DFT (r2SCAN) run on Sc3GaO (Pm-3m) finished: magnetic moment = 0.00 μ_B/atom
vdW-DF3-opt2 run on Rb2N2Cl (C2/m) (remark: the magnetic order is undecided) finished: magnetic moment = 0.00 μ_B/atom
r²SCAN+U run on KNa2BaFeTi3Si4O18 (P1) finished: magnetic moment = 0.00 μ_B/atom
hybrid DFT (HSE06) run on MnVO4 (Imma) finished: magnetic moment = 0.00 μ_B/atom
DFT (r2SCAN) run on ordered NiGe0.75Si0.25 (P21/m) finished: magnetic moment = 0.00 μ_B/atom
r²SCAN+U run on 9R-barium manganese trioxide (R-3m) finished: magnetic moment = 0.00 μ_B/atom
hybrid DFT (HSE06) run on spinel disilver tungstate finished: magnetic moment = 0.00 μ_B/atom
r²SCAN+U run on NaTl2MoF6 (Fm-3m) (remark: the magnetic order is undecided) finished: magnetic moment = 0.30 μ_B/atom
hybrid DFT (HSE06) run on LaAuO2 (R-3m) finished: magnetic moment = 0.00 μ_B/atom
DFT (r2SCAN) run on LaScS3 (Pnma) finished: magnetic moment = 0.00 μ_B/atom
r²SCAN+rVV10 run on Ba5Sb2O2 (Cc) finished: magnetic moment = 0.00 μ_B/atom
DFT (r2SCAN) run on IrZn (P-6m2) finished: magnetic moment = 0.00 μ_B/atom
rev-vdW-DF2 run on bismuth antimonide (R3m) finished: magnetic moment = 0.00 μ_B/atom
DFT (r2SCAN) run on FeCo4Al3 (Im-3m) finished: magnetic moment = 0.62 μ_B/atom
DFT (r2SCAN) run on iridium ditelluride (C2/m) finished: magnetic moment = 0.00 μ_B/atom
DFT (r2SCAN) run on Mg2HgS3 (Cmc21) finished: magnetic moment = 0.00 μ_B/atom
r²SCAN+rVV10 run on RbPSe3 (P3121) finished: magnetic moment = 0.00 μ_B/atom
DFT (r2SCAN) run on YRh2Zn3 (P6/mmm) finished: magnetic moment = 0.00 μ_B/atom
r²SCAN+rVV10 run on Sc4Bi3Se (P-6m2) finished: magnetic moment = 0.00 μ_B/atom
hybrid DFT (HSE06) run on chalcopyrite BeSnAs2 finished: magnetic moment = 0.00 μ_B/atom
DFT (r2SCAN) run on Sc6TeO12 (R-3) finished: magnetic moment = 0.00 μ_B/atom
DFT (r2SCAN) run on Zr3RuO (Cmcm) finished: magnetic moment = 0.00 μ_B/atom
DFT (r2SCAN) run on Hf3Ni4Ge4 (Immm) finished: magnetic moment = 0.00 μ_B/atom
DFT (r2SCAN) run on CuGaTeSe (Pmm2) finished: magnetic moment = 0.00 μ_B/atom